crystal  theory  remark  minimum energy thermochemically required for the reaction at 0 K [eV]
EI fragmentation of gaseous Ga(PH3) to Ga⁺ (Ga(PH3) + e⁻ → Ga⁺ + PH3 + 2e⁻)  r2SCAN-D4//ωB97X-D3(BJ)  not checked against measurements  6.54